Simulation summary

[r2SCAN] tetragonal CoMgCaH6 in P4/nmm: CIELAB chroma = 17, CIELAB L* = 44, CIE a* = 4, b* = 16, minimum plasma energy over polarizations = 1.08 eV, middle principal plasma frequency normalised by the highest = 1
[r2SCAN] AlB2-type USi2: CIELAB chroma = 3, CIELAB L* = 78, CIE a* = 1, b* = 3, minimum plasma energy over polarizations = 2.70 eV, middle principal plasma frequency normalised by the highest = 0.53